First-principles data

Compound & Symmetry & Case & Method & Remark & Result \\
\hline
ordered In$_{0.75}$Al$_{0.25}$As & P$\bar{4}$3m, no. 215 & point defect Bi$_\text{In}$, an ordered alloy & r2SCAN+rVV10 with HSE06 band edges & a charge may not be stable & highest stable charge q 2 e \\
BiSbTe$_{3}$ & P2/m, no. 10 & point defect Cd$_\text{Bi}$, an ordered alloy & DD-RSH-CAM & this method missed its lab check & highest stable charge q 0.00 e; lowest stable charge state q -1 e \\
ordered In$_{0.5}$Al$_{0.5}$P & P$\bar{4}$m2, no. 115 & point defect Ag$_\text{In}$ & r2SCAN with HSE06 band edges & a further charge may be stable & highest stable charge q 0.00 e; lowest stable charge state q -2 e \\
Al4Sb3As & P-43m & Ca on Al's site, an ordered alloy & DD-RSH-CAM & this method missed its lab check & highest stable charge q 0.00 e; lowest stable charge state q -1 e \\
orthorhombic lead zirconium oxide & - & point defect Ru$_\text{Zr}$ & r2SCAN with HSE06 band edges & a further charge may be stable; the carriers may be the host's own; a charge may not be stable & highest stable charge q 4 e \\
ordered Mg$_{0.125}$Zn$_{0.875}$Se & F$\bar{4}$3m, no. 216 & point defect Cr$_\text{Mg}$, an ordered alloy & r2SCAN with HSE06 band edges & a charge may not be stable; this method missed its lab check & highest stable charge q 2 e \\
Ge4SeS3 & P-1 & Nb on Ge's site, an ordered alloy, on the 2i site with 3 S neighbours at a mean 2.44 Å & DD-RSH-CAM & a charge may not be stable & highest stable charge q 2 e \\
cubic cadmium(II) telluride & - & point defect Ag$_\text{i}$ & r2SCAN+rVV10 with HSE06 band edges & a lower state may be missing & highest stable charge q 1 e; lowest stable charge state q 0.00 e \\
Hf-substitutional Zn in freestanding ML 1T-HfS$_{2}$ & - & - & HSE06 & - & highest accessible stable charge state q 2 e; minimum stable defect charge q$_{min}$ -2 e \\
rutile titania & P4$_{2}$/mnm, no. 136 & point defect Fe$_\text{Ti}$ & DD-RSH-CAM & a further charge may be stable; this method missed its lab check & highest stable charge q 3 e; lowest stable charge state q -2 e \\
ordered Mg$_{0.5}$Zn$_{0.5}$Se & P$\bar{4}$m2, no. 115 & point defect Li$_\text{Zn}$, an ordered alloy & DD-RSH-CAM & a lower state may be missing; a further charge may be stable; this method missed its lab check & highest stable charge q 1 e; lowest stable charge state q -1 e \\
ordered Ga$_{0.25}$Al$_{0.75}$P & P$\bar{4}$3m, no. 215 & point defect Ni$_\text{Al}$, an ordered alloy & r2SCAN with HSE06 band edges & a charge may not be stable; this method missed its lab check & highest stable charge q 1 e; lowest stable charge state q -2 e \\
cubic gallium(III) antimonide & - & point defect Li$_\text{Ga}$ & HSE06 & a further charge may be stable & highest stable charge q 0.00 e; lowest stable charge state q -2 e \\
tetragonal BaTiO3 & P4mm & Cu on Ti's site & DD-RSH-CAM & the perfect host is probably unstable at 0 K; a further charge may be stable; this method missed its lab check & highest stable charge q 1 e \\
antimonselite (antimony(III) selenide) & - & point defect Ti$_\text{i}$ & r2SCAN+rVV10 with HSE06 band edges & a lower state may be missing & highest stable charge q 4 e \\
Ga7AlAs8 & F-43m & interstitial Cl, an ordered alloy & HSE06 & a lower state may be missing; this method missed its lab check & highest stable charge q 1 e; lowest stable charge state q -1 e \\
zinc-blende aluminium antimonide & - & point defect Br$_\text{Sb}$ & HSE06 & a further charge may be stable & highest stable charge q 2 e; lowest stable charge state q 0.00 e \\
stibnite antimony(III) sulfide & Pnma, no. 62 & point defect As$_\text{S}$, on the 4c site with 3 Sb neighbours at a mean 2.72 Å & DD-RSH-CAM & a further charge may be stable; this method missed its lab check & highest stable charge q 5 e; lowest stable charge state q -1 e \\
ordered Mg$_{0.25}$Zn$_{0.75}$Se & P$\bar{4}$3m, no. 215 & point defect K$_\text{Mg}$, an ordered alloy & r2SCAN with HSE06 band edges & this method missed its lab check & highest stable charge q 1 e; lowest stable charge state q -1 e \\
rhombohedral bismuth(III) telluride & R$\bar{3}$m, no. 166 & point defect Cd$_\text{Bi}$ & HSE06 & this method missed its lab check & highest stable charge q 0.00 e; lowest stable charge state q -1 e \\
InAl3As4 & P-43m & Zr on Al's site, an ordered alloy & DD-RSH-CAM & a lower state may be missing; a further charge may be stable; this method missed its lab check & highest stable charge q 1 e \\
luzonite Ga3AlAs4 & P-43m & interstitial Ni, an ordered alloy & r2SCAN with HSE06 band edges & a lower state may be missing & highest stable charge q 1 e; lowest stable charge state q 0.00 e \\
zinc-blende ZnS & F-43m & interstitial Ar & r2SCAN with HSE06 band edges & the carriers may be the host's own; a lower state may be missing & highest stable charge q 2 e; lowest stable charge state q 0.00 e \\
ferroelectric LN & - & point defect Sr$_\text{Nb}$ & DD-RSH-CAM & - & highest stable charge q 3 e; lowest stable charge state q -3 e \\